Calculated properties

Formula & System & Functional & Remark & O-Ga distance at the transition state (a bond that the reaction forms) [Å] & H-F distance at the transition state (a bond that the reaction forms) [Å] & H-O distance at the transition state (a bond that the reaction breaks) [Å] & Lower bound on the transition state's imaginary frequency [cm-1] \\
\hline
(010) surface of fluorinated β-Ga$_{2}$O$_{3}$, 11.6 F atoms/nm² & ligand transfer F* + Hacac → acac* + HF, which hands acac to a top Ga atom (originally bonded to 3 F and 2 O), 1.37 nm² cell & r²SCAN+rVV10 & the saddle may be that of another motion; the surface is metastable, as it has a lower form & 1.90 & 0.93 & 2.61 & 280 \\